Simulation summary

Formula & Symmetry & System & experiment & Functional & Remark & Specific surface energy [J m-2] \\
\hline
B1 rubidium chloride & - & (001) facet, 6.5 Å thick layer & - & PBE+D3(BJ) & doubtful: it includes the strain energy of another functional's geometry & 0.19 \\
chalcopyrite copper aluminum ditelluride & - & (110) facet, 6.4 Å thick layer & - & GGA-PBE & doubtful: it includes the strain energy of another functional's geometry & 0.32 \\
TiRuNiAl & P4mm & (110) facet, 4.3 Å thick layer & - & GGA-PBE & doubtful: it includes the strain energy of another functional's geometry & 1.88 \\
Cd2ZnS3 & C2 & (100) facet, 18.0 Å thick layer & - & GGA-PBEsol & - & 0.46 \\
potassium hexachloromolybdate(IV) (K2MoCl6) & Fm-3m & (111) facet, 16.8 Å thick layer & - & GGA-PBEsol & - & 0.07 \\
CdO & F-43m & (110) surface, 9.0 Å film & CdO (Fm-3m): mean surface energy = 0.5 J/m² (rough surface enthalpy from heat of dissolution of powder, heat of solution calorimetry) & MACE-MPA-0 (machine-learned potential) & - & 0.72 \\
chalcopyrite copper indium diselenide & I-42d & (110) facet, 4.1 Å thick layer & - & DFT-LDA & doubtful: it includes the strain energy of another functional's geometry & 0.45 \\
TiReSi & P-62m & (10-10) facet, 19.5 Å thick layer & - & r²SCAN & doubtful: it includes the strain energy of another functional's geometry & 2.98 \\
NbNiSi & F-43m & (110) facet, 5.9 Å thick layer & - & MACE-MPA-0 (machine-learned potential) & - & 2.04 \\
Sc5InN6 & C2/m & (100) facet, 14.3 Å thick layer & - & r²SCAN & - & 2.93 \\
RuCuAl & F-43m & (110) facet, 6.0 Å thick layer & - & PW91 & doubtful: it includes the strain energy of another functional's geometry & 1.37 \\
TiNbRu4Al2 & R-3m & (10-10) facet, 6.3 Å thick layer & - & PET-OMat-S (machine-learned potential) & - & 2.67 \\
AgCu2Sn & Pmn21 & (100) facet, 8.9 Å thick layer & - & PET-OMAD-S (machine-learned potential) & - & 0.91 \\
aluminum (Al) & - & (111) facet, 18.7 Å thick layer & Al (fcc, Fm-3m): mean surface energy = 1.169 J/m² (polycrystal, ultrasonic measurement) & r²SCAN & - & 0.92 \\
In2PSb & R3m & (11-20) facet, 4.4 Å thick layer & - & SevenNet-0 (machine-learned potential) & - & 0.30 \\
ZrCuSiP & P4/nmm & (100) facet, 5.3 Å thick layer & - & PET-OMat-S (machine-learned potential) & - & 1.77 \\
Pb3Se2Te & Immm & (100) facet, 8.9 Å thick layer & - & GGA-PBEsol & doubtful: it includes the strain energy of another functional's geometry & 0.31 \\
hafnium titanate (HfTiO4) & P21 & (001) facet, 15.2 Å thick layer & - & GGA-PBE & doubtful: it includes the strain energy of another functional's geometry & 2.53 \\
chalcopyrite copper gallium telluride & - & (110) facet, 8.6 Å thick layer & - & r²SCAN & doubtful: it includes the strain energy of another functional's geometry & 0.37 \\
indium nitride (InN) & - & (11-20) facet, 5.3 Å thick layer & - & revPBE+D3(BJ) & doubtful: it includes the strain energy of another functional's geometry & 1.69 \\
zincblende cadmium selenide & - & (110) facet, 6.5 Å thick layer & - & GGA-PBE & - & 0.30 \\
TiNbCN & R3m & (11-20) facet, 4.6 Å thick layer & - & MACE-MPA-0 (machine-learned potential) & - & 2.82 \\
zinc metastannate (ZnSnO3) & C2/m & (001) facet, 11.6 Å thick layer & - & GGA-PBE & doubtful: it includes the strain energy of another functional's geometry & 0.66 \\
TaSnS2 & P63/mmc & (11-20) surface, 6.6 Å film & - & r2SCAN+rVV10 & doubtful: it includes the strain energy of another functional's geometry & 1.28 \\
Al4PAs2Sb & R3m & (11-20) surface, 6.1 Å film & - & GGA-PBEsol & - & 0.77 \\
ThCr2Si2-type SrCo2P2 & I4/mmm & (101) surface, 7.1 Å film & - & GGA-PBE & doubtful: it includes the strain energy of another functional's geometry & 1.05 \\
MnP-type NiSi & Pnma & (100) surface, 7.7 Å film & - & RPBE & doubtful: it includes the strain energy of another functional's geometry & 1.99 \\
scandium aluminate (ScAlO3) & C2/m & (001) facet, 6.4 Å thick layer & - & DFT-LDA & doubtful: it includes the strain energy of another functional's geometry & 1.18 \\
PtPdGeSi & Pmc21 & (010) facet, 12.2 Å thick layer & - & r²SCAN & - & 1.61 \\
Heusler TiRu2Al & Fm-3m & (110) facet, 8.5 Å thick layer & - & PET-MAD-S 1.6 (machine-learned potential) & - & 2.75 \\
ZrTi2N3 & P-3m1 & (10-10) facet, 5.4 Å thick layer & - & GGA-PBE & - & 2.57 \\
HfGa & P-6m2 & (11-20) surface, 6.2 Å film & - & DFT-LDA & doubtful: it includes the strain energy of another functional's geometry & 1.45 \\